First-principles data

When monoclinic VW$_{3}$N$_{4}$ [Pm, No. 6] is calculated with HISS+SOC, the theoretical band gap E$_{g}$ is 0.00 eV.

When monoclinic ordered W$_{0.5}$Mo$_{0.5}$Te$_{0.5}$SSe$_{0.5}$ [Pm, No. 6] is calculated with DD-r²SCANH, the theoretical band gap E$_{g}$ is 1.27 eV.

When rhombohedral ordered Hg$_{0.4}$Zn$_{0.6}$S$_{0.2}$Se$_{0.8}$ [R3m, No. 160] is calculated with DFT-HSE06, the theoretical band gap E$_{g}$ is 0.95 eV.

When tetragonal AlGa$_{2}$P$_{3}$ [I$\bar{4}$m2, No. 119] (+3% (001) biaxial strain, out-of-plane dimension fixed) is calculated with DFT-HSE06, the theoretical band gap E$_{g}$ is 2.19 eV.